Ni7Fe6Mn [P4/mmm, No. 123] | MEAM (force field) | V/N: 12 Å^3/atom